DFT results

## ZrNAt (space group Pmmn)
HSE06+D3 results
lattice constant a: 3.772 Å
lattice constant b: 4.096 Å
lattice constant c: 9.917 Å
density: 6.833 g/cm³
mean distance to the nearest neighbour: 2.442 Å
mean distance from At to its 2 nearest neighbours: 3.045 Å

## Fe2PtPdNi2 (space group P4/mmm), (101) surface, 5.1 Å film
hybrid DFT (HSE06) results
net magnetic moment: 1.54 μB per atom

## Sc3Pt2Au (space group P4/mmm)
r²SCAN+SOC results
density of states within about 0.4 eV of the Fermi level: 0.564 states/eV per atom

## BaHOCl(010) slab (space group Pnma), 4.8 Å film
vdW-DF-cx results
remark: doubtful: it includes the strain energy of another functional's geometry
surface energy: 0.38 J/m²

## In2AlAs3 (space group Cmc21), (110) surface, 8.2 Å film
DFT (r2SCAN) results
electron affinity: 3.77 eV

## Y2CrMnO6 (space group P2_1/c)
DFT (r2SCAN) results
remark: not the ground state
largest spin moment on one atom: 3.418 μB

## In4GeS3 (space group I4/mmm), neutral V_In defect (next to 1 Ge and 5 S), 32-atom cell
DFT (LDA) results
density of states within about 0.4 eV of the Fermi level: 0.234 states/eV per atom

## CrIr3 (space group Pm-3m), (311) surface, 6.8 Å film
r²SCAN+rVV10 results
remark: doubtful: it includes the strain energy of another functional's geometry
surface energy: 3.60 J/m²

## GeSi2O6(010) slab (space group C2/c), 11.1 Å film
DFT (r2SCAN) results
electron affinity: 3.39 eV

## GaAlP2 (space group Pmm2), neutral P_Al defect (site 1 of 2), 48-atom cell
DFT (r2SCAN) results
mean outward shift of the defect site's first shell of neighbours: 0.045 Å
largest shift of a host atom: 0.051 Å

## TeSe2, S_Se defect in a sheet, 1 in 24
DFT (PBEsol) results
theoretical widest gap near the Fermi level: 1.436 eV
theoretical gap between filled and empty levels: 1.436 eV

## Al5P4Sb (space group I-4), neutral Al_Sb defect, 40-atom cell, from the pure elements
DFT (PBEsol) results
formation energy: 3.08 eV

## RbCoBiCl6(11-20) slab (space group P312), 13.4 Å film
hybrid DFT (HSE06) results
surface energy: 0.11 J/m²

## BeHg3S4(100) slab (space group I-42m), 11.2 Å film
DFT (r2SCAN) results
electron affinity: 5.50 eV

## Y3GaS6 (space group Cmc2_1), Ge_Ga defect, 1 in 4
r²SCAN+rVV10 results
net spin moment of the cell: 1 μB
largest spin moment on one atom: 0.184 μB

## HfTi2SiC4(11-20) slab (space group P3m1), 6.7 Å film
hybrid DFT (HSE06) results
theoretical smallest direct gap: 1.559 eV

## HfPd2Au(110) slab (space group P4/mmm), 9.7 Å film
r²SCAN+SOC results
density of states within about 0.2 eV of the Fermi level: 0.400 states/eV per atom

## Cr2Ga2SeS5 (space group Cm)
vdW-DF2 results
net magnetic moment: 0.60 μB per atom

## B8 AlAs, N_As defect, 1 in 24
PET-MAD-S 1.6 (machine-learned potential) results
substitution energy: -0.05 eV

## MgCuAs (space group P3m1)
r²SCAN+rVV10 results
remark: doubtful: the average over energy may be far from the value at the Fermi level itself, and can even change the other way
density of states within about 0.4 eV of the Fermi level: 0.130 states/eV per atom

## Au5Ag6Ga(001) slab (space group Immm), 11.9 Å film
r²SCAN+SOC results
work function: 4.61 eV

## CoIr3Pt4Si4 (space group I-42m)
SevenNet-l3i5 (machine-learned potential) results
shear modulus (Hill average): 32.07 GPa
Young's modulus (Hill average): 91.76 GPa
highest zone-centre vibration of the computed cell: 448.0 cm⁻¹
energy of mixing from CoPtSi and IrPtSi in the P4/nmm structure: -7.654 meV/atom
Poisson's ratio (Hill average): 0.431

## Pt4Zn3Ga(100) slab (space group I4/mmm), 10.0 Å film
PET-OMat-S (machine-learned potential) results
surface energy: 1.34 J/m²

## AsP3 (space group R3m), neutral V_As defect, 64-atom cell, As-rich
rVV10 results
formation energy: 1.63 eV